DFT results

Within r2SCAN, TiVB4 in P6/mmm is found to have a density of 4.84 g/cm³, an energy above competing phases of 4 meV/atom, a cohesive energy of 6.63 eV/atom and a states at Fermi level of 0.31 per eV per atom. Within r²SCAN+U, Ca2CrWO6 in P-1 is found to have a density of 5.98 g/cm³ and an energy above competing phases of 43 meV/atom.